1. triclinic SrCo2Ge2O8 (space group P1): PBE+U volume 16 Å³/atom
2. monoclinic In5Ga3Se5S3 (space group Pm), +3% (001) biaxial strain: r²SCAN+D3(BJ) electron effective mass 0.12 m_e